{"formula": "tetragonal SrTiO₃", "sg": "I4/mcm, no. 140", "case": "technetium replacing titanium (TcTi), charge +1, spin 1, about C1 symmetry, nucleus: O with 2 Ti at 1.87 to 2.04 Å and 2 Sr at 2.73 Å, 4.37 Å from the atom with the most spin, mean of 2 alike", "xc": "r²SCAN on HSE06 geometries", "remark": "some of the distortion may be the host's own; in a test radical the isotropic part was over 25% off the all-electron value", "isotropic ¹⁷O hyperfine constant A_iso [MHz]": -0.79, "anisotropic ¹⁷O hyperfine coupling constant b (A∥ = a + 2b) [MHz]": -0.66}
{"formula": "wurtzite GaN", "sg": "P63mc", "case": "Be on Ga's site next to interstitial F, charge 0, C1 symmetry, local vibrational mode: the 3rd highest of 5, in a phonon gap", "xc": "HSE06 at r²SCAN's lattice", "remark": "its lab check passed, but had no case like this", "mode frequency (harmonic) [cm-1]": 475}
{"formula": "Ni3Si", "sg": "Pm-3m", "case": "Ca on Si's site, rich limits set by the pure elements or spontaneous vacancies, ignoring other compounds", "xc": "PBEsol on r²SCAN geometries", "remark": "not checked against measurements", "dissolution energy of Ca from bulk Ca (Ni-rich) [eV]": 1.33, "dissolution energy of Ca from bulk Ca (Si-rich) [eV]": 3.45}
{"formula": "Al(CH₃)₂Cl* dissociation to Al(CH₃)Cl* and CH₃* on Al-precovered, Al-terminated Al₃Ta(110) (17.2 added atoms/nm²)", "case": "1.4 nm² cell", "xc": "optB88-vdW//rev-vdW-DF2", "remark": "the same calculation in rev-vdW-DF2 missed its lab check on clean surfaces' barriers", "Ea from the adsorbed reactant [eV]": 0.45, "Ea,app (from the gas-phase reactant) [eV]": -0.57}
{"formula": "Si₂CN₄", "sg": "Aea2, no. 41", "case": "potassium replacing silicon (KSi), with the pure elements as reservoirs", "xc": "rev-vdW-DF2 with HSE06 band edges", "remark": "not converged with the cell's size; an unsure finite-size correction; not checked against measurements", "formation energy (EF = Eg/2) [eV]": 5.50, "stable charge state q at midgap EF [e]": -3}
{"formula": "gaseous Mo(NH3)", "case": "name: amminemolybdenum", "xc": "binary-encounter-Bethe (BEB) theory on G0W0 levels//ωB97X-D3(BJ)", "remark": "not checked against measurements; a ground state's spin is unsure", "electron collisional ionisation rate coefficient in a Maxwellian plasma with kT_e = 2 eV [m³/s]": 3.4e-15, "electron collisional ionisation rate coefficient in a Maxwellian plasma with kT_e = 3 eV [m³/s]": 1.3e-14, "electron collisional ionisation rate coefficient in a Maxwellian plasma with kT_e = 5 eV [m³/s]": 4.4e-14, "electron collisional ionisation rate coefficient in a Maxwellian plasma with kT_e = 10 eV [m³/s]": 1.3e-13}
{"formula": "bare GaAs(110)", "case": "surface As atom (bonded to 3 Ga, and to Mo of the adsorbate; 0.2 Å below the adsorbate-free surface's top heavy atom) beside intact adsorbed MoF6, coverage 0.74 per nm²", "xc": "r²SCAN on r²SCAN+rVV10 geometries", "atoms-in-molecules (AIM) charge on As in the ground state [e]": -0.56, "Bader charge on As in the core-hole state, including the charge of the hole [e]": -0.69}
{"formula": "a-InGaZnO (In:Ga:Zn = 2:3:1)", "case": "O atom (bonded to 2 In, 1 Ga and 1 Zn; 3.79 Å from the defect) at interstitial H (charge -1; as H on metal; nearest metals Ga at 1.9 Å, In at 1.9 Å, Ga at 3.0 Å, Ga at 3.2 Å and Ga at 3.3 Å)", "xc": "HSE06 on r²SCAN geometries", "remark": "such values missed their lab check; a learned potential made the glass; usually not the lowest form at this charge", "¹⁷O quadrupolar coupling constant C_Q [MHz]": 1.77}